Computed values

- Mg3Pd4Al2 (P-3m1), neutral Al-on-Pd antisite (8-fold site), 36-atom cell: DFT-HSE06 average DOS within approximately ±0.4 eV of the Fermi level 0.261 states/eV per atom
- NiInSn (F-43m): DFT-HSE06 atomic volume 19.4 Å³ per atom
- CsKAc2Cl8 (Imma, orthorhombic): PET-MAD-S 1.6 (machine-learned potential) atomic volume 32.8 Å³ per atom
- Cr4TiSe8 (P-3m1, trigonal), tellurium replacing selenium (4-fold site), sublattice concentration 1/16: rMS-RPBEl average DOS within approximately ±0.4 eV of the Fermi level 0.312 states/eV per atom, spin polarisation in the vicinity of the Fermi level 51.70 %, net magnetic moment of the simulation cell (spin only) 23.58 μ_B, largest single-site spin moment (m_max) 3.095 μ_B
- Li2BeGeSe4 (I-4, tetragonal): AM05 heat of formation -0.78 eV/atom
- ZrAu3Al2 (P63/mmc, hexagonal), indium replacing gold (11-fold site), sublattice concentration 1/18: DFT-r2SCAN energy of substitution 1.22 eV
- Y3Ge2 (P4/mbm, tetragonal), (100) surface, slab thickness = 11.3 Å: DFT-HSE06 calculated electronic band gap 0.00 eV
- Pd5Ni (R32), (10-10) surface, 5.4 Å film: GAM magnetization M 0.47 μ_B/atom
- WC-type ZrSe: DFT-HSE06 average DOS within approximately ±0.4 eV of the Fermi level 0.092 states/eV per atom
- Ta2IrAl3 (P63/mmc, hexagonal), neutral iridium vacancy, 36-atom supercell, referenced to the pure elements: rev-vdW-DF2 (remark: doubtful: it includes the strain energy of another functional's geometry) defect formation energy 3.09 eV
- Fe6Co (I4/mmm, tetragonal): DFT-PBEsol lowest Γ-point phonon frequency excluding acoustic modes (imaginary reported as negative) 127.5 cm⁻¹
- MoMn2Co (Fm-3m), neutral Mo vacancy, 32-atom cell, from the pure elements: PET-OMat-S (machine-learned potential) defect formation energy 1.83 eV
- FePt4Pd (P4/mmm, tetragonal), (110) surface, slab thickness = 5.8 Å: DFT-HSE06 work function φ 5.18 eV
- K4Ba4Hg4BiSb3 (P-43m, cubic): DFT-PBEsol extraordinary minus ordinary refractive index 0.000
- Nb2V2C3 (C2/m, monoclinic), chromium replacing vanadium, 25% Cr-doped: DFT-r2SCAN unit-cell edge length a 10.40 Å, unit-cell edge length b 3.064 Å, cell length c 5.206 Å, average distance from the dopant site to its 4 nearest neighbors 1.980 Å, change in cell volume per atom -0.912 %
- LiP (P21/c), Na substituting for Li (9-fold site), 1 in 32: r²SCAN+D4 energy of substitution 0.52 eV
- Sc2S2Te (Immm): DFT-r2SCAN atomic volume 25.2 Å³ per atom
- Ta2Ir2AlSb (I-42d, tetragonal), (110) surface, slab thickness = 6.4 Å: r²SCAN+D3(BJ)-ATM surface energy γ 2.56 J/m²
- NbAuAl (P-6m2), (11-20) surface, 6.6 Å film: r²SCAN+D3(BJ)+SOC calculated electronic band gap 0.00 eV
- Ta2Co2Al (P4/mbm, tetragonal): DFT-r2SCAN unit-cell edge length a 6.817 Å, cell length c 3.063 Å, ρ_calc 11.82 g cm⁻³, average nearest-neighbour interatomic distance 2.504 Å, shortest nearest-neighbor distance 2.461 Å
- lead disulfide (Pnnm, orthorhombic): DFT-PBEsol atomic volume 27.3 Å³ per atom
- LaYPS (R3m, rhombohedral), neutral yttrium self-interstitial, periodic cell with 52 atoms: DFT-r2SCAN maximum host-atom displacement 0.498 Å
- Ba2IrO6 (P63mc, hexagonal): HSE12 average DOS within approximately ±0.4 eV of the Fermi level 0.436 states/eV per atom
- WTi5C4Si2 (P3m1, trigonal), neutral titanium vacancy (site 5 of 5), periodic cell with 48 atoms: DFT-PBEsol average DOS within approximately ±0.4 eV of the Fermi level 0.328 states/eV per atom